Within DFT-r2SCAN, O at the asymmetric 60° grain boundary (-9 3 4)/(-5 -1 20) in C11b MoSi2 (lowest configuration found in the search, areal density 3.32 solute atoms/nm²) (remark: not checked against measurements; the solute changed the boundary's structure; a lower structure may exist) is found to have a mean segregation energy E_seg per solute atom referenced to the lowest-energy site in bulk MoSi2 (negative = favorable) of -3.57 eV.